Computed values

- Pt3S2Se2Te2 (P3m1): rev-vdW-DF2 electronic density of states near the Fermi level (within about 0.2 eV) 0.392 states/eV per atom
- Hf2NbGa (P4/mmm): LDA electronic density of states near the Fermi level (within about 0.2 eV) 0.958 states/eV per atom, average vF 3.618 10⁵ m/s
- MoTa2W3 (Amm2): HSE06 electronic density of states near the Fermi level (within about 0.2 eV) 0.379 states/eV per atom
- TaGe2 (tantalum digermanide) (P4/nmm): mBEEF electronic density of states near the Fermi level (within about 0.2 eV) 0.373 states/eV per atom
- TaIrRhIn (I-4m2), lattice parameters set to ZrIrRhIn values: r²SCAN-L electronic density of states near the Fermi level (within about 0.2 eV) 0.845 states/eV per atom, average vF 2.300 10⁵ m/s
- CuTaAl6 (P4/mmm): r2SCAN electronic density of states near the Fermi level (within about 0.2 eV) 0.498 states/eV per atom
- TiSeTe (P-3m1): HSE06 electronic density of states near the Fermi level (within about 0.2 eV) 0.289 states/eV per atom
- YAg4Al (F-43m), lattice parameters set to YAg4In values: revTPSS (remark: doubtful: the average over energy may be far from the value at the Fermi level itself, and can even change the other way) electronic density of states near the Fermi level (within about 0.2 eV) 0.194 states/eV per atom
- ScIrAg6 (Fm-3m), lattice parameters set to ScIrRh6 values: PBEsol+SOC (remark: doubtful) electronic density of states near the Fermi level (within about 0.2 eV) 0.523 states/eV per atom
- YCuSn (P6_3mc): WC electronic density of states near the Fermi level (within about 0.2 eV) 0.163 states/eV per atom
- Ba2LaZrO6 (C2/m), -0.8% uniaxial strain along [010]: HSE06 electronic density of states near the Fermi level (within about 0.2 eV) 0.831 states/eV per atom, strain energy 0.404 meV per atom, σ (uniaxial, tension positive) -1.062 GPa
- MgZr3Au2NiAl2 (Amm2), on the lattice of MgZr3Ir2NiAl2: WC electronic density of states near the Fermi level (within about 0.2 eV) 0.550 states/eV per atom
- ScZrPd4Ga2 (P-6m2): mBEEF electronic density of states near the Fermi level (within about 0.2 eV) 0.607 states/eV per atom
- MAX-phase Zr2InN, +1.5% biaxial (0001) strain at constant perpendicular cell length: PBEsol electronic density of states near the Fermi level (within about 0.2 eV) 0.437 states/eV per atom, strain energy 7.485 meV per atom, mean in-plane stress σ∥ (positive = tensile) 4.506 GPa
- WPt5 (P-62m): HSE12s electronic density of states near the Fermi level (within about 0.2 eV) 0.817 states/eV per atom
- AlCoMoNi (Pmmm): LDA electronic density of states near the Fermi level (within about 0.2 eV) 1.377 states/eV per atom, average vF 2.198 10⁵ m/s, electron spin polarization in an energy window around EF 10.25 %, maximum site-projected spin moment 0.403 Bohr magnetons
- Hf2InN (P6_3/mmc): revTPSS electronic density of states near the Fermi level (within about 0.2 eV) 0.351 states/eV per atom
- SrNiZnGe2 (I4mm): PBEsol electronic density of states near the Fermi level (within about 0.2 eV) 0.459 states/eV per atom, Voigt–Reuss–Hill shear modulus 32.82 GPa, VRH Young's modulus 86.14 GPa, elastic modulus C11 111.9 GPa, elastic modulus C12 53.37 GPa, elastic modulus C13 59.57 GPa
- CuAg8 (I4/mmm): WC (remark: doubtful) electronic density of states near the Fermi level (within about 0.2 eV) 0.245 states/eV per atom
- TiNbCoSi2 (I-4m2), at 5 GPa: LDA electronic density of states near the Fermi level (within about 0.2 eV) 1.070 states/eV per atom, electron spin polarization in an energy window around EF 7.41 %, maximum site-projected spin moment 0.825 Bohr magnetons
- CaMgPd2Al2 (P-3m1): MS2 electronic density of states near the Fermi level (within about 0.2 eV) 0.404 states/eV per atom
- Pd2PtSn (P4/mmm), (001) plane strained biaxially by -1.5%: r2SCAN (remark: doubtful: the average over energy may be far from the value at the Fermi level itself, and can even change the other way) electronic density of states near the Fermi level (within about 0.2 eV) 0.266 states/eV per atom
- HfRhPt (Imm2): AM05 electronic density of states near the Fermi level (within about 0.2 eV) 0.917 states/eV per atom, average vF 2.954 10⁵ m/s
- RuCu8 (I4/mmm): HSE06 electronic density of states near the Fermi level (within about 0.2 eV) 0.380 states/eV per atom